Task: estimate the B2GP-PLYP-D3(BJ)//ωB97X-D3(BJ) result for gaseous Ge(dmamp)2 (name: bis(1-dimethylamino-2-methyl-2-propoxo)germanium) (remark: not checked against measurements; the ion is at best metastable).
Answer: adiabatic EA (anion rearranges during geometry optimization) -0.68 eV and vertical detachment energy of the rearranged anion 0.65 eV

Q: What does ωB97M-V//ωB97X-D3(BJ) give for gaseous Ru(PH3) (name: (phosphine)ruthenium) (remark: not checked against measurements; a species has a lower, rearranged form; a ground state's spin is unsure; spin-contaminated)?
A: The AEA is 0.39 eV.

Task: estimate the ωB97M-V//ωB97X-D3(BJ) result for gaseous SiEtF3 (name: ethyltrifluorosilane) (remark: the ion is at best metastable; a dipole-bound anion wouldn't show in this basis).
Answer: AEA -0.93 eV

Q: What does r²SCAN-D4//ωB97X-D3(BJ) give for gaseous SOF (name: fluorooxosulfur) (remark: this method's mean absolute error is over its lab check's limit)?
A: The AEA is 1.16 eV.

Q: What does r²SCAN-D4//ωB97X-D3(BJ) give for gaseous AlMe2(OEt) (name: ethoxodimethylaluminium) (remark: not checked against measurements; the ion is at best metastable)?
A: The AEA is 0.08 eV and the anion vertical detachment energy is 0.84 eV.

Task: estimate the PBE0-D3(BJ)//ωB97X-D3(BJ) result for gaseous SiH(CF3) (name: hydrido(trifluoromethyl)silicon) (remark: this method's mean absolute error is over its lab check's limit).
Answer: AEA 1.87 eV

Q: What does ωB97M-V//ωB97X-D3(BJ) give for gaseous LaCl2(OH2) (name: aquadichlorolanthanum) (remark: not checked against measurements)?
A: The AEA is 0.99 eV.

Task: estimate the r²SCAN-D4//ωB97X-D3(BJ) result for gaseous InMe3(NMe3) (name: trimethyl(trimethylamine)indium) (remark: not checked against measurements; the ion is at best metastable; a dipole-bound anion wouldn't show in this basis).
Answer: adiabatic electron affinity (anion is a weakly bound complex of fragments) -0.30 eV

Q: What does r²SCAN-D4//ωB97X-D3(BJ) give for gaseous InEt (name: ethylindium) (remark: not checked against measurements; more diffuse functions might bind the anion more)?
A: The AEA is 0.37 eV and the anion vertical detachment energy is 0.35 eV.

Q: What does ωB97M-V//ωB97X-D3(BJ) give for gaseous SnF3(PH3) (name: trifluoro(phosphine)tin) (remark: not checked against measurements)?
A: The adiabatic electron affinity (anion is a weakly bound complex of fragments) is 3.98 eV.

Task: estimate the ωB97M-V//ωB97X-D3(BJ) result for gaseous CuCp(N2) (name: (cyclopentadienyl)(dinitrogen)copper) (remark: not checked against measurements; the ion is at best metastable).
Answer: AEA -0.12 eV and anion vertical detachment energy 0.81 eV

Task: estimate the ωB97M-V//ωB97X-D3(BJ) result for gaseous TiCl3(SMe2) (name: trichloro(dimethyl sulfide)titanium) (remark: not checked against measurements).
Answer: AEA 1.76 eV

Q: What does ωB97M-V//ωB97X-D3(BJ) give for gaseous SiF3(OEt) (name: ethoxytrifluorosilane) (remark: not checked against measurements; the ion is at best metastable; a dipole-bound anion wouldn't show in this basis)?
A: The AEA is -0.77 eV.

Q: What does ωB97M-V//ωB97X-D3(BJ) give for gaseous CF3C(CF2)CH2 (remark: not checked against measurements)?
A: The AEA is 1.21 eV.

Q: What does ωB97M-V//ωB97X-D3(BJ) give for gaseous SeCl4 (name: selenium tetrachloride)?
A: The AEA is 3.61 eV.

Task: estimate the r²SCAN-D4//ωB97X-D3(BJ) result for gaseous CF3Cl (name: chlorotrifluoromethane) (remark: not checked against measurements).
Answer: adiabatic EA with a considerably stretched optimized anion 0.58 eV and vertical detachment energy (VDE) of the highly stretched anion 3.05 eV

Task: estimate the CCSD(T)//ωB97X-D3(BJ) result for gaseous ZnH(OH) (name: hydrido(hydroxo)zinc) (remark: not checked against measurements; the ion is at best metastable).
Answer: AEA -0.18 eV and anion vertical detachment energy 0.53 eV

Task: estimate the CCSD(T)//ωB97X-D3(BJ) result for gaseous [LiH]2 (name: lithium hydride dimer) (remark: not checked against measurements; the ion is at best metastable).
Answer: adiabatic EA (anion rearranges during geometry optimization) 0.02 eV and vertical detachment energy of the rearranged anion 1.02 eV

Q: What does ωB97M-V//ωB97X-D3(BJ) give for gaseous NbCl4(CO) (name: carbonyltetrachloroniobium) (remark: not checked against measurements)?
A: The AEA is 3.05 eV.

Task: estimate the ωB97M-V//ωB97X-D3(BJ) result for gaseous InF2(C2H4) (name: (ethylene)difluoroindium) (remark: not checked against measurements).
Answer: adiabatic electron affinity (anion is a weakly bound complex of fragments) 2.98 eV

Task: estimate the r²SCAN-D4//ωB97X-D3(BJ) result for gaseous ZnH(NH2) (name: amidohydridozinc) (remark: not checked against measurements; more diffuse functions might bind the anion more; the ion is at best metastable).
Answer: AEA -0.26 eV and anion vertical detachment energy 0.36 eV

Q: What does B2GP-PLYP-D3(BJ)//ωB97X-D3(BJ) give for gaseous MoF(NH2) (name: amidofluoromolybdenum) (remark: not checked against measurements; a ground state's spin is unsure; spin-contaminated)?
A: The AEA is 0.71 eV and the anion vertical detachment energy is 0.73 eV.

Q: What does ωB97M-V//ωB97X-D3(BJ) give for gaseous NiH (name: nickel monohydride) (remark: not checked against measurements; a ground state's spin is unsure)?
A: The AEA is 0.34 eV and the anion vertical detachment energy is 0.41 eV.

Task: estimate the ωB97M-V//ωB97X-D3(BJ) result for gaseous AlH2(iPr) (name: dihydrido(isopropyl)aluminium) (remark: not checked against measurements).
Answer: AEA 0.19 eV and anion vertical detachment energy 0.83 eV